Computed values

Crystal; Space group; System; Functional; Result
orthorhombic HfSnO4; Cmmm; Mössbauer hyperfine parameters of 119Sn; DFT-r2SCAN; "chemical isomer shift of tin relative to SnO2 or CaSnO3 0.06 mm/s; quadrupolar splitting for Sn -0.52 mm/s; Vzz(Sn) 5.65 ×10²¹ V/m²; asymmetry parameter of the electric field gradient at Sn 0.86"
monoclinic NbZn13; C2/m; -; DFT-r2SCAN; "n(Nb 4d) per atom summed over filled states 5.7; Nb 4d-band center vs. EF (occupied states) -1.82 eV; n(Zn 3d) per atom summed over filled states 10; Zn 3d-band center vs. EF (occupied states) -7.51 eV"
rhombohedral Cs4AmO6; R-3c; -; DFT-r2SCAN; "computed minimum direct band gap 1.54 eV; computed energy gap including spin-orbit interaction 0.90 eV"
RbNaMo3O10; Pnma; -; r2SCAN shifted to the HSE06 gap; "absorption threshold for vertical transitions at α = 1 μm⁻¹ 4.48 eV; computed energy difference ΔE (absorption onset minus band gap) 0.18 eV; absorption threshold for vertical transitions at α = 10 μm⁻¹ 4.65 eV; α at 589 nm (direct transitions only) 0.00 per μm; ideal solar cell efficiency for a 0.5 μm thick absorber with direct absorption only 0.0 %"
tetragonal ZnNi(CN)4 (zinc tetracyanonickelate); P42/mcm; -; DFT-r2SCAN; CBM effective mass 2.90 m_e
monoclinic KCrGeSe3; P21/m; -; r2SCAN+rVV10; "energy above the hull (EAH) 16 meV per atom; cohesive energy 3.66 eV atom⁻¹; ρ 4.44 g/cc"
rhombohedral YInO3 (yttrium indium oxide); R-3c; -; r2SCAN shifted to the HSE06 gap; "absorption threshold for vertical transitions at α = 1 μm⁻¹ 4.62 eV; computed energy difference ΔE (absorption onset minus band gap) 0.32 eV; absorption threshold for vertical transitions at α = 10 μm⁻¹ 5.58 eV; α at 589 nm (direct transitions only) 0.00 per μm; ideal solar cell efficiency for a 0.5 μm thick absorber with direct absorption only 0.0 %"
GdYCu2O2Te2; P4mm; -; DFT-r2SCAN; "mean Bader effective charge QB of Gd 2.03 e; mean Bader effective charge QB of Y 2.14 e; mean Bader effective charge QB of Cu 0.24 e; mean Bader effective charge QB of O -1.41 e; mean Bader effective charge QB of Te -0.92 e"
monoclinic Ca2PtSnO6; P21/c; -; DFT-r2SCAN; energy separation between the two highest valence bands 0.00 eV
MgPd5; C2/m; -; DFT-r2SCAN; "real part ε1 of the complex permittivity for 633 nm light -9.8; Im(ε) at 633 nm 18"
monoclinic Ca3Pd2Zn4; C2/m; -; DFT-r2SCAN; "second-order elastic constant C11 72.4 GPa; second-order elastic constant C12 52.1 GPa; second-order elastic constant C13 33.0 GPa; second-order elastic constant C22 88.6 GPa; second-order elastic constant C23 54.9 GPa; second-order elastic constant C33 67.6 GPa"
triclinic Li6CuB4O10; P1; -; DFT-r2SCAN; formation energy per atom -2.30 eV atom⁻¹